## amorphous In-Ga-Zn oxide (In:Ga:Zn = 2:1:3), O atom (bonded to 2 In, 1 Ga and 1 Zn; 2.53 Å from the defect) at interstitial H (charge -1; as a hydroxyl; nearest metals Ga at 2.3 Å, In at 2.7 Å, Zn at 2.7 Å, In at 2.9 Å and In at 3.0 Å)
DFT (r2SCAN) results
remark: such values missed their lab check; a learned potential made the glass; the structure isn't a minimum in HSE06; it may ionize in a larger cell; metals trap two of the electrons, and in HSE06 such forms are almost never as stable as charge +1
C_Q(¹⁷O): 2.57 MHz
quadrupole asymmetry parameter η: 0.81

## surface-fluorinated monoclinic ZrO$_2$($\bar{1}$11) (F coverage: 18.0 atoms/nm²), reaction ZrI4* → Zr vacancy + ZrI4(g) at a top Zr atom (originally bonded to 6 F; already out on the surface, 6.4 Å from its lattice site), with surface reconstruction, 1.33 nm² surface cell
HSE06-D3(BJ)//r²SCAN+rVV10 results
remark: not checked against measurements; a state may be metastable; includes a rearrangement of the surface; the surface has many rebuilt forms, and lower ones may exist; the surface is metastable, as it has a lower form
energy to desorb the etch product: 2.52 eV